First-principles data

Si, Au-C pair (Au_Si–C_Si), Cs configuration, almost trigonal C3v, q = +1
functional: PBEsol at r2SCAN's lattice
mean C–Si distance over 3 neighbors of the defect C atom in a 64-site cell with one k-point: 1.951 Å